MnCo2B2 (Cmmm) by r2SCAN meta-GGA -> heat of formation -0.18 eV per atom
magnesium cobalt sulfide (Fd-3m) by r2SCAN meta-GGA -> heat of formation -0.78 eV per atom